Computed values

Within r2SCAN+rVV10, perovskite-phase CaTiO₃ with Nd occupying 2 of the Ca sites and Al occupying 2 of the Ti sites in 8 formula units (one quasi-random cell, stress-free, space group Pm) (remark: not checked against measurements) is found to have an average Al–ligand bond length of 1.916 angstrom, a minimum Al bond distance d_min of 1.901 angstrom, an effective coordination number of Al of 6, a greatest distance of any Al atom from its ideal site of 0.04 angstrom and a greatest distance of any O atom from its ideal site of 0.52 angstrom.